First-principles data

compound, space group, theory, total magnetic moment per atom [μB per atom]
Cu3PdSbSe5, #11, r²SCAN+rVV10, 0.00
MgMnScO4, #10, r²SCAN+U, 0.00
Sr3Au2O4, #12, DFT (r2SCAN), 0.00
MgCo8Ru3, #164, DFT-PBEsol, 0.00
TaMo2N3, #187, DFT (r2SCAN), 0.00
CoHf2Se6, R-3m, r²SCAN+rVV10, 0.00
PtVSbS6, #10, HSE06+D3, 0.00
Hf2Ni9Ge, #160, DFT (r2SCAN), 0.00
Re3Se4F, P-1, r²SCAN+rVV10, 0.00
TaMoCrC, #99, DFT (r2SCAN), 0.00
chrisstanleyite Ag2Pd3Se4, -, DFT (r2SCAN), 0.00
SrFe4V2O12, #160, r²SCAN+U, 0.00